Compound & Space group & Case & Method & Remark & Result \\
\hline
alpha-Al$_2$O$_3$ & No. 167 & Mo atom occupying an Al lattice site, net magnetization 2 μB (q = +1), 3 μB (q = 0) & HISS + one-dimensional multiphonon theory with HSE06 coupling & other routes probably dominate; such values missed their lab check badly, and real capture can be far faster & σ$_p$ (direct multiphonon, 300 K, q = 0) 1.1e-24 cm² \\
diamond-cubic Ge & No. 227 & substitutional S atom complexed with a F interstitial defect, net magnetization 1 μB (q = 0), 0 μB (q = -1) & DD-r²SCAN + one-dimensional multiphonon theory with HSE06 coupling & one charge is never the lowest (negative U); it has rearranged away from the named sites; one vibration describes it poorly; such values missed their lab check badly, and real capture can be far faster & direct multiphonon-emission cross section for conduction-band electron capture at 300 K, q = 0 7.6e-16 cm² \\
monoclinic ZrO$_2$ & No. 14 & Cl atom occupying an O lattice site, O site surrounded by 3 Zr atoms averaging 2.09 Å away, m$_{tot}$(q = +2) = 1 μB, m$_{tot}$(q = +1) = 0 μB & r²SCAN + one-dimensional multiphonon theory with HSE06 coupling & one charge is never the lowest (negative U); one charge would lose its carrier to a band; the host also self-traps holes; from an extrapolated curve; such values missed their lab check badly, and real capture can be far faster & σ$_p$ (direct multiphonon, 300 K, q = +1) 2.6e-22 cm² \\
c-Si & - & substitutional O atom, net magnetization 0 μB (q = 0), 1 μB (q = -1) & DD-r²SCAN + one-dimensional multiphonon theory with HSE06 coupling & it has rearranged away from the named sites; such values missed their lab check badly, and real capture can be far faster & direct multiphonon-emission cross section for conduction-band electron capture at 300 K, q = 0 1.4e-15 cm² \\
rutile GeO$_2$ & - & Mn atom occupying a Ge lattice site, net magnetization 3 μB (q = 0), 4 μB (q = -1) & DD-r²SCAN + one-dimensional multiphonon theory with HSE06 coupling & such values missed their lab check badly, and real capture can be far faster & direct multiphonon-emission cross section for conduction-band electron capture at 300 K, q = 0 2.9e-17 cm² \\
α-GaN & - & Li atom occupying a Ga lattice site complexed with a Sc atom occupying a Ga lattice site, net magnetization 1 μB (q = -1), 0 μB (q = -2) & DD-r²SCAN + one-dimensional multiphonon theory with HSE06 coupling & other routes probably dominate; depends on where the coupling is taken; such values missed their lab check badly, and real capture can be far faster & direct multiphonon-emission cross section for conduction-band electron capture at 300 K, q = -1 1.3e-24 cm² \\
4H-SiC & - & Al atom occupying a Si lattice site complexed with a C vacancy, hexagonal (h) Si site and quasicubic (k) C site, spin moment 0 μB (q = -1) and 1 μB (q = -2), metastable at q = -1 & DD-r²SCAN + one-dimensional multiphonon theory with HSE06 coupling & the spin is unsure; a lower electronic state was found; depends on where the coupling is taken; such values missed their lab check badly, and real capture can be far faster & direct multiphonon-emission cross section for conduction-band electron capture at 300 K, q = -1 6.2e-20 cm² \\
monoclinic HfO$_2$ & - & Nb atom occupying a Hf lattice site complexed with a Si atom occupying a Hf lattice site, spin state with total moment 2 μB for defect charge -1 and 1 μB for defect charge -2, metastable form of the defect at charge -2 & HSE06 + one-dimensional multiphonon theory & such values missed their lab check badly, and real capture can be far faster & direct multiphonon-emission cross section for conduction-band electron capture at 300 K, q = -1 3e-17 cm²; direct multiphonon-emission cross section for conduction-band electron capture at 150 K, q = -1 3.3e-18 cm²; direct multiphonon-emission cross section for conduction-band electron capture at 450 K, q = -1 8.8e-17 cm²; C$_n$ (300 K, direct multiphonon capture, defect charge q = -1 before capture) 2.8e-10 cm³/s; E$_σ$ for electron capture near 300 K, initial charge state q = -1 0.08 eV \\
wurtzite AlN & P63mc & Sc on Al's site next to a vacancy of Al, net spin 2 μB at charge +1 and 3 μB at charge 0, in a metastable form at charge 0 & HISS + one-dimensional multiphonon theory with HSE06 coupling & the spin is unsure; may be a broken-symmetry spin state; the pair isn't bound at some charges; the carrier changes its orbital on the way; such values missed their lab check badly, and real capture can be far faster & σ$_p$ (direct multiphonon, 300 K, q = 0) 6.5e-17 cm² \\
rutile SnO$_2$ & - & Bi atom occupying a Sn lattice site, net magnetization 0 μB (q = +1), 1 μB (q = 0) & DD-r²SCAN + one-dimensional multiphonon theory with HSE06 coupling & from an extrapolated curve; near or past the s-wave limit, so it only shows fast capture; such values missed their lab check badly, and real capture can be far faster & direct multiphonon-emission cross section for conduction-band electron capture at 300 K, q = +1 2.6e-12 cm² \\
zinc-blende GaAs & No. 216 & Zn atom occupying a Ga lattice site complexed with a Ga vacancy, net magnetization 0 μB (q = -2), 1 μB (q = -3) & HSE06 + one-dimensional multiphonon theory & the same atoms are lower as another defect; the spin is unsure; a lower electronic state was found; the pair isn't bound at some charges; one vibration describes it poorly; such values missed their lab check badly, and real capture can be far faster & direct multiphonon-emission cross section for conduction-band electron capture at 300 K, q = -2 5.5e-17 cm²; direct multiphonon-emission cross section for conduction-band electron capture at 150 K, q = -2 1.2e-17 cm²; direct multiphonon-emission cross section for conduction-band electron capture at 450 K, q = -2 8.6e-17 cm²; C$_n$ (300 K, direct multiphonon capture, defect charge q = -2 before capture) 2.6e-09 cm³/s; E$_σ$ for electron capture near 300 K, initial charge state q = -2 0.04 eV \\
wurtzite ZnO & - & Te atom occupying an O lattice site, net magnetization 1 μB (q = +1), 0 μB (q = 0) & r²SCAN + one-dimensional multiphonon theory with HSE06 coupling & depends on where the coupling is taken; such values missed their lab check badly, and real capture can be far faster & σ$_p$ (direct multiphonon, 300 K, q = 0) 1.4e-16 cm² \\
zinc-blende GaP & - & Ir atom occupying a Ga lattice site, net magnetization 3 μB (q = -1), 2 μB (q = -2) & HSE06 + one-dimensional multiphonon theory & the spin is unsure; from an extrapolated curve; such values missed their lab check badly, and real capture can be far faster & direct multiphonon-emission cross section for conduction-band electron capture at 300 K, q = -1 4.1e-17 cm²; direct multiphonon-emission cross section for conduction-band electron capture at 150 K, q = -1 4.8e-18 cm²; direct multiphonon-emission cross section for conduction-band electron capture at 450 K, q = -1 1e-16 cm²; C$_n$ (300 K, direct multiphonon capture, defect charge q = -1 before capture) 7.7e-10 cm³/s; E$_σ$ for electron capture near 300 K, initial charge state q = -1 0.07 eV \\
β-Si$_3$N$_4$ & No. 176 & Mg atom occupying a Si lattice site complexed with a Ti atom occupying a Si lattice site, net magnetization 0 μB (q = -2), 1 μB (q = -3) & DD-r²SCAN + one-dimensional multiphonon theory with HSE06 coupling & the pair isn't bound at some charges; the repulsion is overstated; such values missed their lab check badly, and real capture can be far faster & direct multiphonon-emission cross section for conduction-band electron capture at 300 K, q = -2 3.8e-21 cm² \\
cubic diamond (C) & - & substitutional Co atom, net magnetization 2 μB (q = -1), 3 μB (q = -2) & HISS + one-dimensional multiphonon theory with HSE06 coupling & other routes probably dominate; such values missed their lab check badly, and real capture can be far faster & direct multiphonon-emission cross section for conduction-band electron capture at 300 K, q = -1 1.6e-24 cm² \\
zircon (ZrSiO$_4$) & - & Si vacancy, spin state with total moment 0 μB for defect charge -2 and 1 μB for defect charge -3, metastable form of the defect at charge -2 & HSE06 + one-dimensional multiphonon theory & one charge is never the lowest (negative U); a lower electronic state was found; the carrier changes its orbital on the way; one vibration describes it poorly; from an extrapolated curve; the repulsion is overstated; such values missed their lab check badly, and real capture can be far faster & direct multiphonon-emission cross section for conduction-band electron capture at 300 K, q = -2 2.5e-23 cm²; direct multiphonon-emission cross section for conduction-band electron capture at 450 K, q = -2 3.8e-22 cm²; C$_n$ (300 K, direct multiphonon capture, defect charge q = -2 before capture) 1.4e-16 cm³/s; E$_σ$ for electron capture near 300 K, initial charge state q = -2 0.19 eV \\
zinc-blende InP & - & In on the P site, net magnetization 3 μB (q = +1), 2 μB (q = 0) & HSE06 + one-dimensional multiphonon theory & from an extrapolated curve; other routes probably dominate; depends on where the coupling is taken; such values missed their lab check badly, and real capture can be far faster & direct multiphonon-emission cross section for conduction-band electron capture at 300 K, q = +1 1.5e-18 cm²; direct multiphonon-emission cross section for conduction-band electron capture at 150 K, q = +1 2e-19 cm²; direct multiphonon-emission cross section for conduction-band electron capture at 450 K, q = +1 3.3e-18 cm²; C$_n$ (300 K, direct multiphonon capture, defect charge q = +1 before capture) 6.3e-11 cm³/s; E$_σ$ for electron capture near 300 K, initial charge state q = +1 0.06 eV \\
β-Ga$_2$O$_3$ & No. 12 & Re atom occupying a Ga lattice site, Ga site surrounded by 6 O atoms averaging 2.00 Å away, m$_{tot}$(q = +2) = 2 μB, m$_{tot}$(q = +1) = 3 μB & r²SCAN + one-dimensional multiphonon theory with HSE06 coupling & from an extrapolated curve; other routes probably dominate; such values missed their lab check badly, and real capture can be far faster & direct multiphonon-emission cross section for conduction-band electron capture at 300 K, q = +2 6.6e-18 cm² \\
hexagonal La2O3 & P-3m1 & Fe on La's site, net spin 6 μB at charge +3 and 7 μB at charge +2, in a metastable form at charge +3 & HSE06 + one-dimensional multiphonon theory & the same atoms are lower as another defect; may be a broken-symmetry spin state; the host also self-traps holes; such values missed their lab check badly, and real capture can be far faster & σ$_p$ (direct multiphonon, 300 K, q = +2) 2e-19 cm²; σ$_p$ (direct multiphonon, 150 K, q = +2) 7.8e-21 cm²; σ$_p$ (direct multiphonon, 450 K, q = +2) 9e-19 cm²; hole trapping coefficient at 300 K via direct multiphonon emission, trap charge state +2 prior to capture 1.6e-12 cm³/s; local Arrhenius activation energy of the cross-section for capturing a hole at charge +2, near 300 K 0.11 eV \\
ordered Hf$_{0.5}$Zr$_{0.5}$O$_2$ & No. 7 & S atom occupying an O lattice site, O position, neighbour shell 2 Hf + 1 Zr averaging 2.11 Å, spin moment 0 μB at q = +2, 1 μB at q = +1, metastable at q = +1 & r²SCAN + one-dimensional multiphonon theory with HSE06 coupling & one charge is never the lowest (negative U); the carrier changes its orbital on the way; one vibration describes it poorly; the host also self-traps holes; such values missed their lab check badly, and real capture can be far faster & σ$_p$ (direct multiphonon, 300 K, q = +1) 1.2e-18 cm² \\
sphalerite-type CdTe & - & Sb atom occupying a Cd lattice site, net magnetization 0 μB (q = +1), 1 μB (q = 0) & HISS + one-dimensional multiphonon theory with HSE06 coupling & one vibration describes it poorly; other routes probably dominate; such values missed their lab check badly, and real capture can be far faster & direct multiphonon-emission cross section for conduction-band electron capture at 300 K, q = +1 4.1e-15 cm² \\
rutile TiO$_2$ & - & Ti vacancy, net magnetization 1 μB (q = -3), 0 μB (q = -4) & DD-r²SCAN + one-dimensional multiphonon theory with HSE06 coupling & one charge is never the lowest (negative U); depends on the cell's size; the host also self-traps holes; from an extrapolated curve; other routes probably dominate; such values missed their lab check badly, and real capture can be far faster & σ$_p$ (direct multiphonon, 300 K, q = -4) 1.5e-16 cm² \\